First-principles data

Crystal & Symmetry & System & Method & Remark & Result \\
\hline
plutonium ditelluride & P4/nmm, no. 129 & neutral plutonium-site vacancy, 24-atom cell, Te-rich & r2SCAN & doubtful: the cell isn't fully relaxed & formation enthalpy 0.34 eV \\
Cu8Al & - & (100) film, about 8 Å thick ({110} on the underlying cubic axes), with Ag for the outermost Cu & HSEsol & - & calculated electronic band gap 0.00 eV \\
Ni$_{2}$PPd & Cmcm, no. 63 & - & r2SCAN & - & density of states within about 0.2 eV of the Fermi energy 0.420 states/eV per atom \\
Rh$_{3}$V & P6$_{3}$/mmc, no. 194 & (0001) face, 12.8 Å film & r2SCAN & - & density of states within about 0.2 eV of the Fermi energy 1.022 states/eV per atom \\
Mg3Pd2Ag3 & P-62m & (10-10) surface, 18.8 Å film & optB88-vdW & - & electron work function 4.24 eV \\
Cu$_{4}$IrNi & P4/mmm, no. 123 & (101) face, 10.1 Å film & HSE06 & - & density of states within about 0.2 eV of the Fermi energy 0.470 states/eV per atom \\
Nb$_{2}$Sn & I4/mmm, no. 139 & (001) face, 18.1 Å film & HSE06 & - & calculated electronic band gap 0.00 eV \\
PtRh$_{3}$ & Pm$\bar{3}$m, no. 221 & iron atom occupying a rhodium lattice site, 1 in 24 & r2SCAN & - & density of states within about 0.4 eV of the Fermi energy 1.339 states/eV per atom; spin polarisation near the Fermi level 1.63 %; largest local spin magnetic moment μ$_{spin}$ 3.421 μ_B \\